Calculations on Ba4AgIn [P4/mmm] with PET-OMat-S (machine-learned potential) yield a C44 of 5.74 GPa, an isotropic Poisson ratio (VRH) of 0.293, a longitudinal wave velocity of the polycrystalline aggregate of 2.194 km/s, a polycrystalline shear wave velocity of 1.187 km/s and a Debye temperature from elastic constants of 109.8 K.